Computed values

reaction Ru(cymene)(tmm)* → Ru(CH2C(CH)CH2)(cymene)* + H* on Ru(0001) precovered with 7.5 CO per nm², 1.59 nm² cell, cymene: p-cymene, tmm: trimethylenemethane; harmonic transition-state theory on RPBE//rev-vdW-DF2 (remark: a lower path may have been missed; may be too fast, as any rise to the separated fragments isn't counted; the reactant is unbound in this method, so this means little); log10 of the forward rate constant in s⁻¹ at 200 °C 8.3; log10 of the forward rate constant in s⁻¹ at 300 °C 9.1; log10 of the forward rate constant in s⁻¹ at 400 °C 9.7
the reaction HCHO* → HCO* + H* on Si/Ti-terminated C54-TiSi2(131) (axes a < b < c); harmonic transition-state theory on rev-vdW-DF2 (remark: this method missed its lab check on barriers); log10 of the forward rate constant in s⁻¹ at 200 °C 6.0; log10 of the forward rate constant in s⁻¹ at 300 °C 7.2; log10 of the forward rate constant in s⁻¹ at 400 °C 8.1; log10 of the site-normalized backward rate constant in s⁻¹ at unit coverages, 300 °C 7.2; log₁₀ of the surface reaction probability per collision from the gas phase at 300 °C 0.0
*OC(O)CHC(O)O + *O → *OC(O)CC(O)O + *OH on Pt(111); harmonic transition-state theory on RPBE//rev-vdW-DF2; 200 °C forward rate constant per site at unit coverages, log10(k/s⁻¹) -1.9; 300 °C forward rate constant per site at unit coverages, log10(k/s⁻¹) 0.8; 400 °C forward rate constant per site at unit coverages, log10(k/s⁻¹) 2.7; log10 of the site-normalized backward rate constant in s⁻¹ at unit coverages, 300 °C -1.3
dissociation of Ir(acac)(CO)* into Ir(CO)* and acac* on the Ir(100) surface, acac: acetylacetonate; harmonic transition-state theory on optB88-vdW//rev-vdW-DF2 (remark: the same calculation in rev-vdW-DF2 missed its lab check on barriers; the saddle is mainly another motion than the bond's breaking); log10 of the forward rate constant in s⁻¹ at 200 °C 7.1; log10 of the forward rate constant in s⁻¹ at 300 °C 8.2; log10 of the forward rate constant in s⁻¹ at 400 °C 9.0; log10 of the site-normalized backward rate constant in s⁻¹ at unit coverages, 300 °C 7.5
reaction Rh(MeCp)(chd)* → Rh(chd)* + (MeCp)* on Rh(111) precovered with 7.6 CO per nm², 1.57 nm² cell, chd: 1,3-cyclohexadiene; harmonic transition-state theory on rev-vdW-DF2 (remark: this method missed its lab check on clean surfaces' barriers; the saddle is mainly another motion than the bond's breaking; may be too fast, as any rise to the separated fragments isn't counted); log10 of the forward rate constant in s⁻¹ at 200 °C 8.3; log10 of the forward rate constant in s⁻¹ at 300 °C 9.0; log10 of the forward rate constant in s⁻¹ at 400 °C 9.5
the reaction SiHCl3* → SiHCl2* + Cl* on Si-terminated tetragonal MoSi2(112) precovered with 6.5 Br per nm², 1.24 nm² cell; harmonic transition-state theory on r²SCAN+rVV10//rev-vdW-DF2 (remark: the same calculation in rev-vdW-DF2 missed its lab check on clean surfaces' barriers; the surface itself rearranges; the layer rearranges into a lower form than its reference; the layer has a lower arrangement that the search missed; the barrier may be too high, as the path starts above the reactants' lowest state; counts from the reactant's rearranged layer; the top may be too high, as its layer is in a higher form than the reactant's); log10 of the forward rate constant in s⁻¹ at 200 °C -13.1; log10 of the forward rate constant in s⁻¹ at 300 °C -8.8; log10 of the forward rate constant in s⁻¹ at 400 °C -5.8
dissociation of adsorbed HCOOH to adsorbed HCOO and H on Mo(110) with 2.3 preadsorbed acetylacetonate ligands per nm², 1.75 nm² cell, acac: acetylacetonate; harmonic transition-state theory on optB88-vdW//rev-vdW-DF2 (remark: the same calculation in rev-vdW-DF2 missed its lab check on clean surfaces' barriers; the layer has a lower arrangement that the search missed); log10 of the forward rate constant in s⁻¹ at 200 °C 8.1; log10 of the forward rate constant in s⁻¹ at 300 °C 9.0; log10 of the forward rate constant in s⁻¹ at 400 °C 9.6; log10 of the site-normalized backward rate constant in s⁻¹ at unit coverages, 300 °C 0.6
SiI3N(CH3)2* → SiI2N(CH3)2* + I* on the Si-terminated Mo5Si3(110) surface; harmonic transition-state theory on optB88-vdW//rev-vdW-DF2 (remark: the same calculation in rev-vdW-DF2 missed its lab check on barriers; no saddle was found on the path); log10 of the forward rate constant in s⁻¹ at 200 °C 12.8; log10 of the forward rate constant in s⁻¹ at 300 °C 13.0; log10 of the forward rate constant in s⁻¹ at 400 °C 13.1; log10 of the site-normalized backward rate constant in s⁻¹ at unit coverages, 300 °C -1.9; log₁₀ of the surface reaction probability per collision from the gas phase at 300 °C 0.0
Hf(HCl)(NH2)Cl(ads) → Hf(NH2)Cl(ads) + HCl(ads) on mixed-terminated (Hf/N) HfN(100); harmonic transition-state theory on r²SCAN+rVV10//rev-vdW-DF2 (remark: the same calculation in rev-vdW-DF2 missed its lab check on barriers; freeing the products takes more than this barrier; a reactant or product has no intact minimum; further bonds break past the saddle); log10 of the forward rate constant in s⁻¹ at 200 °C 10.3; log10 of the forward rate constant in s⁻¹ at 300 °C 10.7; log10 of the forward rate constant in s⁻¹ at 400 °C 11.0
CH3CHCH3(ads) → CH3CCH3(ads) + H(ads) on NiSi(010) (Ni/Si termination, b < a < c); harmonic transition-state theory on rev-vdW-DF2 (remark: this method missed its lab check on barriers); log10 of the forward rate constant in s⁻¹ at 200 °C 2.7; log10 of the forward rate constant in s⁻¹ at 300 °C 4.6; log10 of the forward rate constant in s⁻¹ at 400 °C 5.9; log10 of the site-normalized backward rate constant in s⁻¹ at unit coverages, 300 °C 4.1
reaction Al(CH3)3* → Al(CH3)2* + CH3* on Al-terminated RuAl(100) precovered with 3.1 (Cp) per nm², supercell area of 1.61 nm²; harmonic transition-state theory on rev-vdW-DF2 (remark: this method missed its lab check on clean surfaces' barriers; the barrier may be far too high, as the path may not begin at the reactant's lowest pose); log10 of the forward rate constant in s⁻¹ at 200 °C -7.2; log10 of the forward rate constant in s⁻¹ at 300 °C -4.3; log10 of the forward rate constant in s⁻¹ at 400 °C -2.2; log10 γ (reaction probability per gas-phase collision with the surface, no blocking by the layer, 300 °C) -16.1
Al(C2H5)3Cl* → Al(C2H5)2Cl* + C2H5* on the Al/Cu-terminated θ-CuAl2(101) surface; harmonic transition-state theory on rev-vdW-DF2 (remark: this method missed its lab check on barriers; an earlier saddle may be higher; only an estimate, as no saddle converged); log10 of the forward rate constant in s⁻¹ at 200 °C 10.7; log10 of the forward rate constant in s⁻¹ at 300 °C 11.0; log10 of the forward rate constant in s⁻¹ at 400 °C 11.3; log10 of the site-normalized backward rate constant in s⁻¹ at unit coverages, 300 °C 3.7
reaction AlCpCl* → AlCl* + (Cp)* on Al-terminated NiAl(100); harmonic transition-state theory on r²SCAN+rVV10//rev-vdW-DF2 (remark: the same calculation in rev-vdW-DF2 missed its lab check on barriers; an adsorbate's ring lies on the surface, and has nearly left its metal); log10 of the forward rate constant in s⁻¹ at 200 °C 0.8; log10 of the forward rate constant in s⁻¹ at 300 °C 3.1; log10 of the forward rate constant in s⁻¹ at 400 °C 4.7
the reaction IrF6* → IrF5* + F* on Al/Ir-terminated IrAl(110) precovered with 15.6 Ir per nm², 1.02 nm² cell; harmonic transition-state theory on rev-vdW-DF2 (remark: this method missed its lab check on clean surfaces' barriers; DFT didn't follow the whole path; may be too fast, as any rise to the separated fragments isn't counted); log10 of the forward rate constant in s⁻¹ at 200 °C 7.5; log10 of the forward rate constant in s⁻¹ at 300 °C 8.4; log10 of the forward rate constant in s⁻¹ at 400 °C 9.0; log₁₀ of the surface reaction probability per collision from the gas phase at 300 °C 0.0
reaction H2* → 2 H* on Si-terminated IrSi(011) (axes b < a < c) precovered with 15.3 Si per nm², supercell area of 1.57 nm²; harmonic transition-state theory on RPBE//rev-vdW-DF2 (remark: a stray imaginary mode, so a lower structure may lie near; the layer is metastable); log10 of the forward rate constant in s⁻¹ at 200 °C 3.0; log10 of the forward rate constant in s⁻¹ at 300 °C 4.1; log10 of the forward rate constant in s⁻¹ at 400 °C 4.8
O transfer to the surface (WOCl4* → WCl4* + O*) on the Si-terminated (112) slab of tetragonal WSi2 with a preadsorbed I layer of 5.6 atoms nm⁻², supercell area of 1.24 nm²; harmonic transition-state theory on optB88-vdW//rev-vdW-DF2 (remark: the same calculation in rev-vdW-DF2 missed its lab check on clean surfaces' barriers; the surface itself rearranges; the layer rearranges into a higher form than its reference, and a lower one may exist; the layer has a lower arrangement that the search missed; the barrier may be too high, as the path starts above the reactants' lowest state; may include a further rebuilding of the surface; may be too fast, as any rise to the separated fragments isn't counted); log10 of the forward rate constant in s⁻¹ at 200 °C 0.4; log10 of the forward rate constant in s⁻¹ at 300 °C 2.6; log10 of the forward rate constant in s⁻¹ at 400 °C 4.0
reaction Zr(N(CH3)2)3(Cp)* → Zr(CH3NCH2)(N(CH3)2)2(Cp)* + H* on Al-terminated D023-ZrAl3(110); harmonic transition-state theory on optB88-vdW//rev-vdW-DF2 (remark: the same calculation in rev-vdW-DF2 missed its lab check on barriers); log10 of the forward rate constant in s⁻¹ at 200 °C 5.3; log10 of the forward rate constant in s⁻¹ at 300 °C 6.4; log10 of the forward rate constant in s⁻¹ at 400 °C 7.2; log10 of the site-normalized backward rate constant in s⁻¹ at unit coverages, 300 °C 1.6; log₁₀ of the surface reaction probability per collision from the gas phase at 300 °C -0.6
the reaction Ta(CH3O)4N* + H* → Ta(CH3O)3N* + CH3OH* on N-terminated ε-TaN(10-11); harmonic transition-state theory on r²SCAN+rVV10//rev-vdW-DF2 (remark: the same calculation in rev-vdW-DF2 missed its lab check on barriers; the saddle is only one stage's, and another may be higher; a lower path, on which other bonds change too, may exist; a much lower path may exist; DFT didn't follow the whole path); 200 °C forward rate constant per site at unit coverages, log10(k/s⁻¹) -8.0; 300 °C forward rate constant per site at unit coverages, log10(k/s⁻¹) -4.2; 400 °C forward rate constant per site at unit coverages, log10(k/s⁻¹) -1.5; log10 of the site-normalized backward rate constant in s⁻¹ at unit coverages, 300 °C 0.7
AlH(CH3)2(ads) → Al(CH3)2(ads) + H(ads) on Al3Ta(110) (Al termination, Al precoverage 17.2 nm⁻²), supercell area of 1.4 nm²; harmonic transition-state theory on rev-vdW-DF2 (remark: this method missed its lab check on clean surfaces' barriers); log10 of the forward rate constant in s⁻¹ at 200 °C 8.3; log10 of the forward rate constant in s⁻¹ at 300 °C 9.0; log10 of the forward rate constant in s⁻¹ at 400 °C 9.6; log10 of the site-normalized backward rate constant in s⁻¹ at unit coverages, 300 °C 9.6; log₁₀ of the surface reaction probability per collision from the gas phase at 300 °C 0.0
Si3H8(ads) → SiH3SiH2(ads) + SiH3(ads) on the Si-terminated (111) surface of NiSi2 at a PF3 precoverage of 1.7 nm⁻², supercell area of 1.15 nm²; harmonic transition-state theory on r²SCAN+rVV10//rev-vdW-DF2 (remark: the same calculation in rev-vdW-DF2 missed its lab check on clean surfaces' barriers; only an estimate, as no saddle converged); log10 of the forward rate constant in s⁻¹ at 200 °C 3.4; log10 of the forward rate constant in s⁻¹ at 300 °C 4.9; log10 of the forward rate constant in s⁻¹ at 400 °C 5.9
reaction AlH3(N(CH3)3)* → AlH2(N(CH3)3)* + H* on Al-terminated γ-TiAl(110) precovered with 3.7 N(CH3)2 per nm², supercell area of 1.37 nm²; harmonic transition-state theory on r²SCAN+rVV10//rev-vdW-DF2 (remark: the same calculation in rev-vdW-DF2 missed its lab check on clean surfaces' barriers; the layer rearranges into a higher form than its reference, and a lower one may exist; an adsorbed state may be short-lived; the slab's lower magnetic state isn't used; may be too fast, as any rise to the separated fragments isn't counted); log10 of the forward rate constant in s⁻¹ at 200 °C 12.7; log10 of the forward rate constant in s⁻¹ at 300 °C 12.8; log10 of the forward rate constant in s⁻¹ at 400 °C 12.9
SiCl4* → SiCl3* + Cl* on the Si-terminated CoSi2(111) surface with 0.7 iPr-DAD/nm² preadsorbed, 1.49 nm² cell, iPr-dad: 1,4-diisopropyl-1,4-diazabutadiene; harmonic transition-state theory on r²SCAN+rVV10//rev-vdW-DF2 (remark: the same calculation in rev-vdW-DF2 missed its lab check on clean surfaces' barriers; may be too fast, as any rise to the separated fragments isn't counted); log10 of the forward rate constant in s⁻¹ at 200 °C 0.5; log10 of the forward rate constant in s⁻¹ at 300 °C 2.6; log10 of the forward rate constant in s⁻¹ at 400 °C 4.0; log10 γ (reaction probability per gas-phase collision with the surface, no blocking by the layer, 300 °C) -8.8